## gallium monophosphide, Ga vacancy defect, charge -1, spin 1, about C3v symmetry, nucleus: P with 4 Ga at 2.36 to 2.37 Å, 3.91 Å from the atom with the most spin, mean of 3 alike
PBEsol on HSE06 geometries results
net spin within the atom's Voronoi cell: 0.031 electrons

## m-hafnium(IV) oxide, O vacancy defect neighboring Hf-site Ti, charge 0, spin 1, on the O site with 3 Hf at a mean 2.08 Å, about C1 symmetry, nucleus: Hf with 6 O at 2.01 to 2.24 Å, 3.35 Å from the atom with the most spin
DD-PBE0 on HSE06 geometries results
net spin within the atom's Voronoi cell: 0.172 electrons

## α-quartz silicon(IV) oxide in P3221, No. 154, F in an interstitial position neighboring Si-site Sn, charge 0, spin 1/2, about C1 symmetry, nucleus: F with 1 Sn at 2.02 Å and 1 O at 2.06 Å, part of the defect, 2.06 Å from the atom with the most spin
PBEsol on HSE06 geometries results
remark: HSE06, which gave the structure, may spread the hole too far
net spin within the atom's Voronoi cell: 0.294 electrons

## Si2N2O in Cmc21, C on N's site, charge 0, spin 1/2, about C1 symmetry, nucleus: Si with 1 O at 1.62 Å and 3 N at 1.72 to 1.73 Å, 4.44 Å from the atom with the most spin
PBEsol on HSE06 geometries results
net spin within the atom's Voronoi cell: 0.004 electrons

## elemental silicon, H in an interstitial position, charge 0, spin 1/2, about D3d symmetry, nucleus: Si with 4 Si at 2.35 to 2.36 Å, 4.15 Å from the atom with the most spin, mean of 6 alike
PBEsol on HSE06 geometries results
remark: this charge is never the stable one; probably depends on the cell's size
net spin within the atom's Voronoi cell: 0.004 electrons

## indium monophosphide, P vacancy defect neighboring an In vacancy defect, charge -1, spin 1/2, about C3v symmetry, nucleus: P with 3 In at 2.51 to 2.53 Å, 4.83 Å from the atom with the most spin, mean of 3 alike
HSE06 results
remark: this charge is never the stable one
net spin within the atom's Voronoi cell: 0.005 electrons

## β-Si3N4 in P63/m, interstitial Si, charge -1, spin 1/2, about Cs symmetry, nucleus: Si with 4 N at 1.83 to 1.84 Å and 1 Si at 2.28 Å, 2.28 Å from the atom with the most spin
HSE06 results
net spin within the atom's Voronoi cell: -0.002 electrons
spin-up minus spin-down s occupation in the atom's PAW sphere: -0.002 electrons
net p-electron spin within the atom's projector augmented-wave sphere: -0.005 electrons

## 4H-carborundum in P63mc, No. 186, Si vacancy defect neighboring C-site Cl, 4H polytype, charge +2, spin 3/2, on the hexagonal site of Si and the quasi-cubic site of C, about Cs symmetry, nucleus: Si with 4 C at 1.84 to 1.89 Å, 1.84 Å from the atom with the most spin, mean of 4 alike
r²SCAN on HSE06 geometries results
remark: a state with opposed spins is lower; the ground state is unsure
net spin within the atom's Voronoi cell: 0.006 electrons

## hafnon (hafnium(IV) silicate), Hf-site Ge, charge -1, spin 1/2, about C2v symmetry, nucleus: Hf with 8 O at 2.10 to 2.26 Å, 6.59 Å from the atom with the most spin, mean of 4 alike
r²SCAN on HSE06 geometries results
remark: this charge is never the stable one
net spin within the atom's Voronoi cell: 0.001 electrons

## β-gallium sesquioxide in C2/m, No. 12, N in an interstitial position, charge 0, spin 1/2, about C1 symmetry, nucleus: O with 1 N at 1.32 Å and 1 Ga at 1.90 Å, 1.32 Å from the atom with the most spin
r²SCAN on HSE06 geometries results
net spin within the atom's Voronoi cell: 0.242 electrons

## wurtzite ZnO in P63mc, C on O's site, charge 0, spin 1, about C1 symmetry, nucleus: O with 4 Zn at 1.98 to 2.01 Å, 3.15 Å from the atom with the most spin
r²SCAN on HSE06 geometries results
net spin within the atom's Voronoi cell: 0.052 electrons

## bixbyite diindium trioxide, In-site Ru, charge +2, spin 3/2, on the In site with 6 O at a mean 2.18 Å, about S6 symmetry, nucleus: Ru with 6 O at 1.96 to 1.97 Å, part of the defect and with the most spin
r²SCAN on HSE06 geometries results
net spin within the atom's Voronoi cell: 2.069 electrons

## rutile tin(IV) oxide, Sn-site Ga, charge +1, spin 1, about C2v symmetry, nucleus: Sn with 6 O at 2.05 to 2.09 Å, 4.86 Å from the atom with the most spin, mean of 4 alike
DD-PBE0 on HSE06 geometries results
net spin within the atom's Voronoi cell: 0.000 electrons

## monoclinic ZrO2 in P21/c, N on O's site next to interstitial H, charge -1, spin 1/2, on the O site with 3 Zr at a mean 2.09 Å, about C1 symmetry, nucleus: Zr with 7 O at 2.05 to 2.30 Å, 5.77 Å from the atom with the most spin
DD-PBE0 on HSE06 geometries results
remark: this charge is never the stable one
net spin within the atom's Voronoi cell: 0.010 electrons

## zinc blende SiGe, Si vacancy defect, an ordered alloy, charge +1, spin 1/2, about C3v symmetry, nucleus: Ge with 4 Si at 2.40 to 2.41 Å, 4.0 Å from the atom with the most spin, mean of 3 alike
r²SCAN on HSE06 geometries results
remark: sensitive to the k-mesh
net spin within the atom's Voronoi cell: 0.035 electrons

## α-aluminum(III) oxide, O-site N neighboring O-site C, charge 0, spin 1/2, about C1 symmetry, nucleus: C with 1 N at 1.54 Å and 3 Al at 1.94 to 2.04 Å, part of the defect and with the most spin
r²SCAN on HSE06 geometries results
net spin within the atom's Voronoi cell: 0.624 electrons

## hafnium zirconate in Pc, No. 7, O vacancy defect neighboring a Hf vacancy defect, polar orthorhombic phase, Hf and Zr in alternate (001) planes, charge -1, spin 1/2, on the O site with 2 Hf and 1 Zr at a mean 2.11 Å, about C1 symmetry, nucleus: Hf with 7 O at 2.06 to 2.25 Å, 3.82 Å from the atom with the most spin
DD-PBE0 on HSE06 geometries results
remark: this charge is never the stable one
net spin within the atom's Voronoi cell: 0.003 electrons

## gallium mononitride, Ga vacancy defect neighboring N-site F, charge +2, spin 3/2, about Cs symmetry, nucleus: F with 3 Ga at 2.09 to 2.14 Å, part of the defect, 3.56 Å from the atom with the most spin
r²SCAN on HSE06 geometries results
remark: a state with opposed spins is lower; the ground state is unsure
net spin within the atom's Voronoi cell: 0.007 electrons

## indium gallium zinc oxide in P2/m, No. 10, Zn-on-Ga antisite, Ga and Zn ordered in rows, charge +1, spin 1, about Cs symmetry, nucleus: Ga with 5 O at 1.85 to 2.15 Å, 1.93 Å from the atom with the most spin, mean of 2 alike
DD-PBE0 on HSE06 geometries results
net spin within the atom's Voronoi cell: -0.010 electrons

## germanium, Ge self-interstitial, at the measured lattice, charge +1, spin 1/2, about Cs symmetry, nucleus: Ge with 4 Ge at 2.43 to 2.50 Å, 3.63 Å from the atom with the most spin
HSE06 results
remark: this charge is never the stable one
net spin within the atom's Voronoi cell: 0.066 electrons
spin-up minus spin-down s occupation in the atom's PAW sphere: 0.007 electrons
net p-electron spin within the atom's projector augmented-wave sphere: 0.033 electrons
d contribution to the site's PAW-sphere spin magnetisation: 0.002 electrons